DFT results

Compound; Space group; Theory; Computed maximum gap around the Fermi energy [eV]; Computed energy gap between occupied and unoccupied states [eV]; observed
SrSnP2O8; P-3; r²SCANh; 5.664; 5.664; SrSnP2O8 (phase not stated): optical gap = 3.76 eV (UV absorption edge, UV-Vis absorption)